First-principles data

According to DFT (r2SCAN), H at an interstitial site in amorphous InGaZnO4 formed by cooling at 3 K/ps (sample #4 (168 atoms), Fermi level at the CBM, relative to ½H2) (remark: a learned potential made the glass; not checked against measurements; the trap may ionise in a larger cell) has a formation energy at the most stable site (charge -1, as a hydroxyl beside two trapped electrons) of 0.80 eV.
According to transition-state theory on optB88-vdW//r²SCAN+rVV10 (no better than guessing on published processes), the initial uptake of MoCl5 after the inhibitor aniline (100 Pa; a full layer wherever it stays) on bare Mo(110) versus dried amorphous SiO2, with strained, exposed Si and 1.4 free OH per nm² (under 10 Pa of precursor) (remark: r2SCAN+rVV10 missed its lab check on sticking probabilities; first steps on ideal surfaces, not a film's selectivity; one patch of a glass that a learned potential made; the slab has a lower form; this approach missed its lab check on selectivity; uptake on dried SiO2 is rough) has a log10 of the uptake rate on Mo(110) over that on dried SiO2 (550 °C) of -1.8.
According to RPBE, the Σ3 (110) twist grain boundary in L12 Al3Sc (remark: not checked against measurements; the cut leaves faces that lie above the crystal's plain ones) has a work of separation of 1.88 J/m².
At the rev-vdW-DF2//r²SCAN+rVV10 level, the reaction [C2H5O]* + Hf(NMe2)4 → NMe2* + [C2H5O]Hf(NMe2)3 (Hf(NMe2)4 = tetrakis(dimethylamido)hafnium) at a full inhibitor layer of ethanol (bound by EtOH → C2H5O* + ½ H2; 5.7 per nm²), less one molecule per cell, on clean Ru(0001) (1.57 nm² supercell) (remark: not checked against measurements; from a constrained structure, not a true saddle; the top may be a constrained point on the way into the layer) shows a transition-state energy (relative to the separated reactants) of 0.98 eV.
At the transition-state theory on rev-vdW-DF2//r²SCAN+rVV10 level, the reaction O-H* + MoCl5 → O-MoCl4* + HCl at a full inhibitor layer of acetic acid (bound by AcOH + OH* → C2H3O2* + H2O; 5.4 per nm²) on amorphous Al2O3 with 7.2 OH/nm² (surface cell area 1.11 nm², p = 10 Pa) (remark: not checked against measurements; a higher saddle may lie on the way; a product has no bond to the surface, and might desorb; a surface atom is drawn up, over an unknown barrier; an unconfirmed saddle; one patch of a glass that a learned potential made; other bonds change too; the reference layer relaxed to a lower form; the slab has a lower form; with estimated vibrations) shows a log10 of the reverse rate constant in s⁻¹ (400 °C) of 5.9.
According to hybrid DFT (HSE06), Ag on Hf's site in monoclinic HfO2 [P21/c] (net spin 1 μB at charge -2 and 0 μB at charge -3) (remark: such barriers missed their lab check, and real ones can be far lower) has a classical capture barrier from the configuration-coordinate curves (electron capture at charge -2) of 0.54 eV and a Marcus capture barrier (electron capture at charge -2) of 0.50 eV.
At the transition-state theory on rev-vdW-DF2//r²SCAN+rVV10 level, the reaction [C4H10O3P]* + HfCp(NMe2)3 → NMe2* + [C4H10O3P]Hf(C5H5)(NMe2)2* (HfCp(NMe2)3 = (cyclopentadienyl)tris(dimethylamido)hafnium) at a full inhibitor layer of butylphosphonic acid (bound by BuPO3H2 → PC4H10O3* + ½ H2; 5.4 per nm²) on clean Cu(111) (surface cell area 1.48 nm², p = 10 Pa) (remark: not checked against measurements; a higher saddle may lie on the way; a surface atom is drawn up, over an unknown barrier; an inhibitor lifts off the surface, over an unknown barrier; from a constrained structure, not a true saddle; the true top may be higher; with estimated vibrations) shows a Arrhenius activation energy of the reaction from the adsorbed state (250 °C) of 0.62 eV, a log10 of the rate constant of the reaction from the adsorbed state in s⁻¹ (250 °C) of 6.8 and a log10 of the forward rate per site in s⁻¹, ignoring the reverse reaction (250 °C) of -4.6.
According to DFT (r2SCAN), Pca2₁ HfO2 with 6.25% Ti on the cation sites ((001) film, +1% biaxial strain, Hf30Ti2O64 SQS cell, single domain, axis 1 = long axis, axis 3 ∥ P (fluorite reference)) (remark: not checked against measurements) has an elastic constant C11 of 248 GPa, an elastic constant C22 of 383 GPa, an elastic constant C33 of 380 GPa, an elastic constant C23 of 110 GPa, an elastic constant C13 of 59 GPa and an elastic constant C12 of 77 GPa.
At the PBEsol + Boltzmann transport with a constant relaxation time level, D024 ZrPd3 [P63/mmc] (r2SCAN structure) (remark: the same calculation in r2SCAN missed its lab check on Hall coefficients for a constant mean free path; a component's sign depends on the scattering that is assumed) shows an ordinary weak-field Hall coefficient at 295 K (negative if electron-like) (field along a) of 13.6 ×10⁻¹⁰ m³/C, an ordinary weak-field Hall coefficient at 295 K (negative if electron-like) (field along c) of 31.0 ×10⁻¹⁰ m³/C and an ordinary weak-field Hall coefficient at 295 K (negative if electron-like) (averaged over directions) of 19.4 ×10⁻¹⁰ m³/C.
At the r²SCAN with HSE06 band edges level, Ti on B's site in BN [F-43m] (remark: such peaks were too low in GaN; this method missed its lab check on levels) shows an emission peak if radiative (hole capture at charge 0) of 3.14 eV.
According to rev-vdW-DF2, the dissociation of adsorbed CH3NCH2CHN(CH2)CH3 into adsorbed CH3N(CH2)CHCHNCH3 and H on the Co/Si-terminated CoSi(100) surface has a C-H distance in the transition state (breaking bond) of 1.56 Å, a magnitude of the transition state's imaginary frequency (rigid slab) of 1127 cm-1, a net Bader charge on the adsorbate in the transition state of -0.84 e and a zero-point correction to the forward barrier of -0.20 eV.
At the r²SCAN-D4//ωB97X-D3(BJ) level, the gas-phase dissociative electron attachment e⁻ + Co(CO)(NO) → Co(CO)⁻ + NO (remark: not checked against measurements) shows a thermochemical threshold energy at 0 K of 1.60 eV.
According to PBEsol (partly with r²SCAN force constants) + T-matrix and Boltzmann transport, a Cd-on-Si substitution (CdSi) in 4H-silicon carbide (4H polytype, Si(h) site, q = -2, no phonon-carrier scattering, directionally averaged) (remark: the same calculation in r2SCAN missed its lab check on dopants that give free carriers; the defect's scattering is probably a little low; from a small supercell, whose images affect the defect strongly) has a threshold defect concentration (lowering the lattice thermal conductivity at 300 K by 10%) of 9.6e+17 cm⁻³ and a threshold defect concentration (lowering the lattice thermal conductivity at 300 K by 50%) of 3.9e+19 cm⁻³.
According to PBE0-D3(BJ)//ωB97X-D3(BJ), the formation of the AsF2⁺/Cl⁻ ion pair in electron collisions with free AsF2Cl molecules (remark: not checked against measurements) has a thermochemical threshold energy at 0 K of 9.11 eV.
According to rev-vdW-DF2, PH adsorbed on Co(0001) has a net Bader charge on the adsorbate of -0.19 e, a work function change on adsorption (one adsorbate per 0.85 nm²) of -0.32 eV and a highest harmonic wavenumber of the adsorbate of 2253 cm-1.
According to PBEsol on r²SCAN+rVV10 geometries, a free-standing (011) film of 4 cation layers cut from polar orthorhombic (Pca21) Hf0.5Zr0.5O2 (polar axis c, Hf and Zr in alternate planes, 1×2 cell, with 1 × (O²⁻ added on the positive face and O²⁻ taken off on the negative face) per 75 Å² cell, faces named by its polarization as cut) (remark: not checked against measurements) has an energy of the crystal that it was cut from relative to the bulk monoclinic (P21/c) phase of 55.2 meV per cation.
According to PW6B95-D3(BJ)//ωB97X-D3(BJ), the ScCl3···HN(CH3)2 reactant complex on the gas-phase protonolysis pathway to Sc(N(CH3)2)Cl2 + HCl (S = 0) (remark: not checked against measurements) has an enthalpy at 298 K relative to the separated reactants of -169.2 kJ/mol.
At the ωB97M-V/SMD//B3LYP-D4 level, the aqueous cleavage of the Si-B bond of Si(OH)3-BH3⁻ (a cluster model of boron-doped silicon) by water (3 further explicit waters, in pure water, direct path with no adduct) (remark: this method missed its lab check) shows a Gibbs energy of the product complex relative to the separated reactants (25 °C) of -89.7 kJ/mol.
At the hybrid DFT (HSE06) level, a substitutional fluorine impurity (F_O) in an amorphous oxide of In and Ga in the atomic ratio 1:5 (mean over 6 sites with 2 Ga around the defect's anion, Fermi level at the conduction band minimum, against ½F2 and ½O2) (remark: a learned potential made the glass; not checked against measurements; some of its traps are shallow in r2SCAN, and may ionise in a larger cell) shows a formation energy (charge -1) of 0.99 eV.
According to ωB97M-V//ωB97X-D3(BJ), the gas-phase dissociation C6F14⁻ (much stretched) → n-C3F7⁻ + n-C3F7 (parent molecule: perfluorohexane) (remark: not checked against measurements) has a dissociation energy at 0 K of 1.72 eV.
According to DFT (LDA), polar orthorhombic (Pca21) Hf0.5Zr0.5O2 (clamped to the polar phase's (111) plane at -2% biaxial strain, in its own lowest orientation, one quasi-random Hf16Zr16O64 cell) (remark: not checked against measurements) has a shortest edge of the pseudocubic cell of 4.968 Å, a middle edge of the pseudocubic cell of 4.978 Å and a longest edge of the pseudocubic cell of 5.151 Å.
At the harmonic transition-state theory on optB88-vdW//rev-vdW-DF2 level, AlF* + H* → Al* + HF* on Al/Ir-terminated IrAl(110) (remark: the same calculation in rev-vdW-DF2 missed its lab check on barriers; no saddle was found on the path) shows a log10 of the forward rate constant in s⁻¹ (200 °C, per site at unit coverages) of -15.4, a log10 of the forward rate constant in s⁻¹ (300 °C, per site at unit coverages) of -10.4 and a log10 of the forward rate constant in s⁻¹ (400 °C, per site at unit coverages) of -6.8.
At the optB88-vdW//r²SCAN+rVV10 level, the reaction [C6H4N3]* + MoCl5 → Cl* + [C6H4N3]MoCl4 at a full inhibitor layer of benzotriazole (bound by benzotriazole + OH* → C6H4N3* + H2O; 2.1 per nm²) on amorphous SiO2 with 4.1 OH/nm² (1.45 nm² supercell) (remark: not checked against measurements; from a constrained structure, not a true saddle; one patch of a glass that a learned potential made; the slab has a lower form) shows a transition-state energy (relative to the separated reactants) of 0.89 eV and an activation barrier (from the adsorbed state) of 1.94 eV.
At the HSE06-D3(BJ)//r²SCAN+rVV10 level, the reaction La* + Hacac(g) → La(acac)* + H* (on O) at a top La atom (originally bonded to 6 O) on clean (0001)-oriented surface of La2O3 in the hexagonal phase (1.20 nm² surface cell) (remark: not checked against measurements) shows a reaction energy of the ligand's uptake of -2.06 eV.